## SiTe [#36], ultrathin sheet, 2 layers
optPBE-vdW results
calculated direct gap E$_g$,dir: 0.347 eV

## Ga$_4$Al$_2$AsSb$_5$ [#5], (100)-oriented surface, 12.8 Å film
HSE12s results
calculated direct gap E$_g$,dir: 1.156 eV

## Ag$_2$AlBO$_4$ [#82]
r2SCAN results
calculated direct gap E$_g$,dir: 1.665 eV

## ordered Cd$_{0.2}$Zn$_{0.8}$Te [#82], (100)-oriented surface, 4.9 Å film
HISS+SOC results
calculated direct gap E$_g$,dir: 2.899 eV

## β-As$_2$Te$_3$ [#166], ultrathin sheet, 2 layers
rVV10 results
calculated direct gap E$_g$,dir: 0.557 eV
experiment: bulk As2Te3 (C2/m): band gap = 1.0 eV (298 K)

## MgBe$_2$N$_2$ [#164], (10$\bar{1}$1)-oriented surface, 13.6 Å film
WC results
calculated direct gap E$_g$,dir: 2.879 eV

## Hf$_3$PTe$_3$ [#11], (010)-oriented surface, 3.8 Å film
HSE06 results
remark: doubtful
calculated direct gap E$_g$,dir: 0.362 eV

## ZnSiO$_3$ [#160], (11$\bar{2}$0)-oriented surface, 7.8 Å film
r2SCAN results
calculated direct gap E$_g$,dir: 3.520 eV

## KLiZnTe$_2$ [#119], (100)-oriented surface, 4.3 Å film
HSEsol results
calculated direct gap E$_g$,dir: 2.719 eV

## KScTi$_2$O$_6$ [#15], (001)-oriented surface, 11.7 Å film
HSE06 results
calculated direct gap E$_g$,dir: 5.071 eV

## Sr$_2$CdSb$_2$ [#36], (110)-oriented surface, 9.1 Å film
HSE06 results
calculated direct gap E$_g$,dir: 1.250 eV

## ZrSn$_3$Se$_8$ [#10], ultrathin sheet, 2 layers
r2SCAN+D3(BJ) results
calculated direct gap E$_g$,dir: 0.919 eV

## Pb$_5$S$_2$I$_6$ [#12], ultrathin sheet, 1 layer
HSE12s results
calculated direct gap E$_g$,dir: 3.014 eV
m$_h$* (harmonic average over directions): 1.622 m0
experiment: bulk Pb5S2I6 (C2/m): optical gap = 2.0 eV (single crystal, 298 K, approximate value, reflectance)

## Li$_4$UO$_5$ [#87], (110)-oriented surface, 18.9 Å film
sX-LDA results
calculated direct gap E$_g$,dir: 3.752 eV

## Rb$_2$SrSnTe$_4$ [#121]
PBEsol results
calculated direct gap E$_g$,dir: 1.042 eV

## HfFeIrGa [#216]
HSE03 results
calculated direct gap E$_g$,dir: 0.960 eV